{"formula": "orthorhombic TiNiSi", "sg": "Pnma, no. 62", "xc": "DFT (r2SCAN)", "dω/dP of the highest-frequency phonon [cm-1/GPa]": 3.8, "γi of the highest-frequency mode": 1.64, "lowest mode Grüneisen constant from 50 cm-1 upwards": 1.2, "K [GPa]": 186}